compound  space group  system  theory  result
Cu2CrGeSe4  I-42m  +1.5% biaxial strain in the (001) plane  PBEsol  density of states within about 0.2 eV of the Fermi level 0.427 states/eV per atom; spin polarisation near the Fermi level 77.24 %; largest spin moment on one atom 3.254 μB; energy relative to the unstrained cell 1.183 meV/atom; mean in-plane stress, positive in tension 0.765 GPa
B4CrMgMn2  No. 47  -  rVV10  density of states within about 0.2 eV of the Fermi level 0.451 states/eV per atom
ReS3SeW  -  two-dimensional structure, uniaxial strain ε_xx = +2%, x ∥ shortest lattice vector  PBEsol  density of states within about 0.2 eV of the Fermi level 0.517 states/eV per atom; energy relative to the unstrained cell 3.308 meV/atom; uniaxial stress, positive in tension 1.798 N/m
Co4GeMn2Si  No. 123  ε_biax = +2% in the (001) plane  r2SCAN  density of states within about 0.2 eV of the Fermi level 0.305 states/eV per atom; spin polarisation near the Fermi level 85.95 %; largest spin moment on one atom 3.308 μB; energy relative to the unstrained cell 8.179 meV/atom; mean in-plane stress, positive in tension 6.149 GPa
IrPb  No. 194  -  r2SCAN  density of states within about 0.2 eV of the Fermi level 0.445 states/eV per atom; mean Fermi velocity 6.714 10⁵ m/s; shear modulus (Hill average) 50.14 GPa; Young's modulus (Hill average) 134.6 GPa; elastic constant C11 174.4 GPa; elastic constant C12 110.3 GPa
Hg8Ni  No. 139  -  PBEsol  density of states within about 0.2 eV of the Fermi level 0.503 states/eV per atom
Au4Ga3Zr2  No. 12  -  AM05  density of states within about 0.2 eV of the Fermi level 0.402 states/eV per atom
Au8Rh  No. 139  +3% [001] uniaxial strain, lateral dimensions fixed  SOGGA  density of states within about 0.2 eV of the Fermi level 0.489 states/eV per atom; energy relative to the unstrained cell 8.741 meV/atom; uniaxial stress, positive in tension 5.796 GPa